DFT results

[PBEsol] Ni1 W1 (1 1 0) (P4/mmm), film 7.5 angstroms in thickness: E_surf = 3.03 J m⁻²
[PBE] Ba1 O5 Sr4 (0 1 0) (Immm), film 7.8 angstroms in thickness (remark: doubtful: it includes the strain energy of another functional's geometry): E_surf = 0.43 J m⁻²
[PET-OMAD-S (machine-learned potential)] TaN (tantalum mononitride) (P-62m), (10-10) surface plane, film 12.0 angstroms in thickness: E_surf = 2.46 J m⁻²
[r2SCAN+SOC] TiRuO4 (P-421m), (100) surface, 7.0 Å film (remark: doubtful: it includes the strain energy of another functional's geometry): E_surf = 1.43 J m⁻²
[MACE-MPA-0 (machine-learned potential)] Ag1 Cl2 Li1 (10-10) (R-3m), film 4.3 angstroms in thickness: E_surf = 0.19 J m⁻²
[PBEsol] ZnGeN2 (zinc germanium nitride) (P2_1/c), (0 1 0) surface plane, film 9.6 angstroms in thickness: E_surf = 1.41 J m⁻²
[PBEsol] hcp cobalt (10-10), film 13.0 angstroms in thickness (remark: doubtful: it includes the strain energy of another functional's geometry): E_surf = 3.34 J m⁻² [experiment: Co (β (HCP), P63/mmc): mean surface energy = 2.1 J/m²]
[PBE] Mo2 Na3 O6 W1 (1 0 0) (C2/m), film 15.2 angstroms in thickness: E_surf = 1.22 J m⁻²
[LDA] TaFeP (Pnma), (010) surface, 7.1 Å film (remark: doubtful): E_surf = 3.44 J m⁻²
[PBEsol] MgTaNbO6 (P-421m), (100) surface, 7.1 Å film: E_surf = 1.09 J m⁻²
[MACE-MPA-0 (machine-learned potential)] Co1 Ru1 (1 1 0) (P4/mmm), film 3.6 angstroms in thickness: E_surf = 2.31 J m⁻²
[PBE] Nb1 O8 Ta1 W2 (0 1 0) (Cmmm), film 3.5 angstroms in thickness (remark: doubtful: it includes the strain energy of another functional's geometry): E_surf = 1.45 J m⁻²
[r2SCAN+rVV10+SOC] MnP-type PdSi (Pnma), (001) surface, 9.1 Å film (remark: doubtful: it includes the strain energy of another functional's geometry): E_surf = 1.96 J m⁻²
[r2SCAN] MgS2 (R-3m), (11-20) surface, 15.9 Å film: E_surf = 0.67 J m⁻²
[PBEsol] Al1 Ga1 In1 P3 (0 1 0) (Imm2), film 8.0 angstroms in thickness (remark: doubtful: it includes the strain energy of another functional's geometry): E_surf = 0.82 J m⁻²
[PET-OMAD-S (machine-learned potential)] C1 Hf1 N2 Zr2 (0 1 0) (Imm2), film 6.9 angstroms in thickness: E_surf = 1.61 J m⁻²
[LDA] Co1 Ni1 Si2 (1 1 0) (Pmm2), film 4.3 angstroms in thickness (remark: doubtful: it includes the strain energy of another functional's geometry): E_surf = 1.70 J m⁻²
[SevenNet-0 (machine-learned potential)] S1 Se1 Sn2 (1 0 0) (Pmn2_1), film 8.2 angstroms in thickness: E_surf = 0.20 J m⁻²
[SevenNet-l3i5 (machine-learned potential)] MnAu2 (I4/mmm), (110) surface, 9.4 Å film: E_surf = 0.77 J m⁻²
[PBEsol] Mn1 Ni1 Se1 Te1 (11-20) (P3m1), film 3.9 angstroms in thickness (remark: doubtful: it includes the strain energy of another functional's geometry): E_surf = 0.39 J m⁻²
[r2SCAN] CSi3 (P3m1), (11-20) surface, 10.1 Å film: E_surf = 0.61 J m⁻²
[PET-OMAD-S (machine-learned potential)] As1 B1 Ga1 Sb1 (11-20) (R3m), film 7.6 angstroms in thickness: E_surf = 0.75 J m⁻²
[PBE] As1 In5 P4 (1 0 0) (I-4m2), film 6.4 angstroms in thickness: E_surf = 0.59 J m⁻²
[PBEsol] MgTa2O6 (P42/mnm), (001) surface, 18.4 Å film: E_surf = 2.25 J m⁻²